| crystal | case | functional | remark | Al–O distance in the transition state, breaking bond [Å] | transition-state imaginary-mode wavenumber with immobile slab atoms, sign dropped [1/cm] | net adsorbate charge at the transition state from Bader analysis [e] | E_ZPE(TS) − E_ZPE(IS) [eV] |
|---|---|---|---|---|---|---|---|
| elementary step *Al(acac) → *Al + *acac over Ru(10-15) | acac: acetylacetonate | rev-vdW-DF2 | the barrier may be too low, as DFT didn't follow the whole path | 2.85 | 78 | 0.34 | 0.00 |
| the reaction Al(acac)(CH3)2* → Al(CH3)2* + acac* on Rh(111) | acac: acetylacetonate | rev-vdW-DF2 | - | 2.63 | 120 | 0.44 | -0.03 |
| reaction Al(acac)* → Al* + acac* on Al-terminated RuAl(100) | acac: acetylacetonate | rev-vdW-DF2 | - | 3.37 | 46 | -1.23 | 0.00 |
| dissociation of Al(acac)(CH₃)₂* into Al(CH₃)₂* and acac* on Al/Sc-terminated Al₃Sc(111) | acac: acetylacetonate | rev-vdW-DF2 | an earlier saddle may be higher | 2.56 | 55 | -2.46 | -0.02 |